ordered W0.5Mo0.5Co3 in #187, +2% uniaxial deformation along [11-20], cell otherwise fixed | DFT (PBE) | electronic density of states near the Fermi level (within about 0.2 eV) 0.710 states/eV per atom | near-EF spin polarization -19.60 % | maximum atom-resolved spin moment 0.403 Bohr magnetons | energy difference ΔE with respect to the unstrained lattice 6.053 meV atom⁻¹ | uniaxial stress (+ tensile, − compressive) 8.569 GPa
MnP-type nickel germanide | DFT (PBE) | electronic density of states near the Fermi level (within about 0.2 eV) 0.289 states/eV per atom
SrTi2SnS6 in P4/mmm, at 6 GPa | vdW-DF | electronic density of states near the Fermi level (within about 0.2 eV) 0.282 states/eV per atom
auricupride (AuCu3) | r2SCAN meta-GGA | electronic density of states near the Fermi level (within about 0.2 eV) 0.250 states/eV per atom | G_Hill 52.07 GPa | E_Hill 141.1 GPa | C11 201.9 GPa | C12 141.2 GPa | C44 74.76 GPa [experiment: C11 = 190.7 GPa (single crystal), C12 = 135 GPa (L1_2, single crystal, 298 K), C44 = 66.3 GPa (fcc, single crystal, ordered); AuCu3 (fcc, Fm-3m): Young's modulus = 114.74 GPa (polycrystal)]
Ag6ZnSn in Pmm2, at 5 GPa | PBEsol+SOC | electronic density of states near the Fermi level (within about 0.2 eV) 0.322 states/eV per atom
NbOS in Cmmm | vdW-DF-C09 | electronic density of states near the Fermi level (within about 0.2 eV) 0.529 states/eV per atom
α-titanium in #194 | PBE+SOC | electronic density of states near the Fermi level (within about 0.2 eV) 1.083 states/eV per atom | mean magnitude of the group velocity on the Fermi surface 2.724 10⁵ m/s
Nb2Ru2TaW in #99 | DFT (PBEsol) | electronic density of states near the Fermi level (within about 0.2 eV) 0.819 states/eV per atom | G_Hill 82.54 GPa | E_Hill 223.9 GPa | C11 348.8 GPa | C12 238.8 GPa | C13 191.2 GPa
Ag2CuSn in #25, biaxial ε∥ = +1%, (010) plane | DFT (PBE) | electronic density of states near the Fermi level (within about 0.2 eV) 0.281 states/eV per atom | average in-plane stress (tensile positive) 1.139 GPa
AgAlCuPt in #47 | r2SCAN meta-GGA | electronic density of states near the Fermi level (within about 0.2 eV) 0.339 states/eV per atom | mean magnitude of the group velocity on the Fermi surface 7.813 10⁵ m/s
IPW in #187 | DFT-LDA | electronic density of states near the Fermi level (within about 0.2 eV) 0.547 states/eV per atom
B2 RuTa in #221 | DFT (PBE) | electronic density of states near the Fermi level (within about 0.2 eV) 1.535 states/eV per atom | mean magnitude of the group velocity on the Fermi surface 3.213 10⁵ m/s
Hf3N5TiZr in #44 | r2SCAN meta-GGA | electronic density of states near the Fermi level (within about 0.2 eV) 0.337 states/eV per atom
LaFeAl2O6 in P4/mmm | LAK (remark: not the ground state) | electronic density of states near the Fermi level (within about 0.2 eV) 0.074 states/eV per atom | near-EF spin polarization -99.85 % | maximum atom-resolved spin moment 3.989 Bohr magnetons
CNTa2 in #123 | LAK | electronic density of states near the Fermi level (within about 0.2 eV) 0.345 states/eV per atom | mean magnitude of the group velocity on the Fermi surface 10.20 10⁵ m/s
Ag3V in #221, +1% uniaxial deformation along [111], cell otherwise fixed | DFT (PBEsol) | electronic density of states near the Fermi level (within about 0.2 eV) 0.715 states/eV per atom | mean magnitude of the group velocity on the Fermi surface 3.327 10⁵ m/s | near-EF spin polarization 40.37 % | maximum atom-resolved spin moment 2.997 Bohr magnetons
ordered NbAs0.5P0.5 in #44, under +1.8% shear between [100] and [010] | optB88-vdW (remark: doubtful) | electronic density of states near the Fermi level (within about 0.2 eV) 0.199 states/eV per atom
rhombohedral antimony in #166, +1% equibiaxial strain in (0001), other strain components zero | DFT (PBEsol) (remark: doubtful: the k-mesh, or the interpolation on it, may be too coarse) | electronic density of states near the Fermi level (within about 0.2 eV) 0.064 states/eV per atom
Cr2P4TaW in #38, under +6.75% shear between [100] and [010] | SCAN | electronic density of states near the Fermi level (within about 0.2 eV) 0.384 states/eV per atom | energy difference ΔE with respect to the unstrained lattice 36.98 meV atom⁻¹ | shear stress τ 12.85 GPa
Hf3N5Nb2 in #166 | SCAN | electronic density of states near the Fermi level (within about 0.2 eV) 0.334 states/eV per atom
TaWN2 in Pmm2, +3% biaxial strain in the (010) plane | DFT (PBE) | electronic density of states near the Fermi level (within about 0.2 eV) 0.445 states/eV per atom | mean magnitude of the group velocity on the Fermi surface 4.746 10⁵ m/s | energy difference ΔE with respect to the unstrained lattice 42.78 meV atom⁻¹ | average in-plane stress (tensile positive) 20.53 GPa
GaZr in P-6m2, on the lattice of HfZr | PBE+SOC | electronic density of states near the Fermi level (within about 0.2 eV) 1.243 states/eV per atom | mean magnitude of the group velocity on the Fermi surface 3.280 10⁵ m/s
delta-titanium hydride in #225 | WC (remark: doubtful: the average over energy may be far from the value at the Fermi level itself, and can even change the other way) | electronic density of states near the Fermi level (within about 0.2 eV) 0.566 states/eV per atom
Ti2NbCN2 in Immm | r2SCAN+rVV10 | electronic density of states near the Fermi level (within about 0.2 eV) 0.351 states/eV per atom
VNbC2 in R-3m | r2SCAN meta-GGA | electronic density of states near the Fermi level (within about 0.2 eV) 0.404 states/eV per atom | mean magnitude of the group velocity on the Fermi surface 5.130 10⁵ m/s
HfTi2VSi4 in Pmm2 | DFT (PBE) | electronic density of states near the Fermi level (within about 0.2 eV) 0.564 states/eV per atom
CdHg3S3Te in #25 | rev-vdW-DF2 | electronic density of states near the Fermi level (within about 0.2 eV) 0.420 states/eV per atom
NiPdZn2 in #47 | optB86b-vdW | electronic density of states near the Fermi level (within about 0.2 eV) 0.275 states/eV per atom | mean magnitude of the group velocity on the Fermi surface 8.084 10⁵ m/s
Co2IrAl in Immm | DFT (PBE) | electronic density of states near the Fermi level (within about 0.2 eV) 0.974 states/eV per atom | mean magnitude of the group velocity on the Fermi surface 2.454 10⁵ m/s | near-EF spin polarization -59.57 % | maximum atom-resolved spin moment 1.670 Bohr magnetons
AgCuN in #187 | DFT-LDA | electronic density of states near the Fermi level (within about 0.2 eV) 0.387 states/eV per atom | mean magnitude of the group velocity on the Fermi surface 5.435 10⁵ m/s
fcc iron in #225 | revPBE (remark: not the ground state) | electronic density of states near the Fermi level (within about 0.2 eV) 1.426 states/eV per atom | mean magnitude of the group velocity on the Fermi surface 3.822 10⁵ m/s | near-EF spin polarization 15.36 % | maximum atom-resolved spin moment 1.046 Bohr magnetons [experiment: ordered moment = 0.7 μB (γ (fcc), for Fe, approximate, metastable γ-Fe at low temperature)]
Hf2TaY in #25 | AM05 | electronic density of states near the Fermi level (within about 0.2 eV) 0.973 states/eV per atom